Simulation summary

Q: What does rev-vdW-DF2 give for interstitial C at the coincidence interface of C54 TiSi2(001) with two sheets of graphene (0.59 nm² of interface per solute atom, supercell of 1:4 surface unit cells, rotated 0.1°, graphene strain -2.8% and -3.4%, cell setting with a shortest and c longest) (remark: the same calculation in r2SCAN missed its lab check; an idealized interface, with no sites tried inside the graphene; may depend strongly on the coverage; the fracture surfaces are metastable)?
A: The Rice-Wang change in work of separation per solute atom, solute on the TiSi2 fracture surface (negative if embrittling) is -0.79 eV.